We ran PBEsol on rescaled r2SCAN geometries on a free-standing 0.99 nm diameter [110] nanowire of OsAl in Pm-3m (24 atoms per repeat, as Al12Os12) (remark: not checked against measurements; partly reconstructed from the ideal cut) and found that its energy ΔE above the bulk crystalline phase (T = 0 K) is 0.947 eV per atom and its excess energy normalized by the nominal surface area at 0 K is 2.78 J m⁻².

When a free-standing 4.06 nm thick (110) film of ScAl in Pm-3m (17 atomic layers) is calculated with RPBE on rescaled r2SCAN geometries (remark: not checked against measurements), the energy ΔE above the bulk crystalline phase (T = 0 K) is 0.069 eV per atom and the excess energy normalized by the nominal surface area at 0 K is 1.14 J m⁻².

We ran PBEsol on rescaled r2SCAN geometries on a freestanding 1.04-nm-thick (111)-oriented thin film of cubic AuAl2 in Fm-3m (9 atomic layers, Al termination top and bottom, bulk-truncated d12(Al–Au) = 0.87 Å) (remark: not checked against measurements) and found that its energy ΔE above the bulk crystalline phase (T = 0 K) is 0.267 eV per atom and its excess energy normalized by the nominal surface area at 0 K is 1.23 J m⁻².

When a freestanding NW (wire axis ∥ [110], D = 0.43 nm) of cubic Mo3Si in Pm-3n (modeled as a periodic Mo5Si2 cell of 7 atoms) is calculated with PBEsol on rescaled r2SCAN geometries (remark: not checked against measurements), the energy per atom relative to the bulk crystal at 0 K (excess atoms referenced to diamond-structure Si) is 2.583 eV per atom and the E_excess/A_nominal at 0 K (surplus atoms vs. diamond Si) is 3.11 J m⁻².

When a freestanding 0.76-nm-thick (10-10)-oriented thin film of hexagonal Ti in P6_3/mmc (slab of 6 atomic layers cleaved to leave Ti 0.85 Å above the underlying plane on each face) is calculated with DFT (r2SCAN) (remark: not checked against measurements; the relaxation wasn't fully converged; magnetic here, unlike the bulk, perhaps spuriously), the energy ΔE above the bulk crystalline phase (T = 0 K) is 0.602 eV per atom and the excess energy normalized by the nominal surface area at 0 K is 2.12 J m⁻².

When a freestanding NW (wire axis ∥ [2-1-10], D = 0.49 nm) of trigonal Pd2Al3 in P-3m1 (modeled as a periodic Al3Pd2 cell of 5 atoms) is calculated with DFT (r2SCAN) (remark: not checked against measurements; partly reconstructed from the ideal cut), the energy ΔE above the bulk crystalline phase (T = 0 K) is 1.413 eV per atom and the excess energy normalized by the nominal surface area at 0 K is 1.74 J m⁻².

When a freestanding 1.7-nm-thick (010)-oriented thin film of orthorhombic HfSi2 in Cmcm (11 atomic layers, Si termination top and bottom, bulk-truncated d12(Si–Hf) = 2.10 Å) is calculated with DFT (r2SCAN) (remark: not checked against measurements), the energy per atom relative to the bulk crystal at 0 K (excess atoms referenced to diamond-structure Si) is 0.235 eV per atom and the E_excess/A_nominal at 0 K (surplus atoms vs. diamond Si) is 1.98 J m⁻².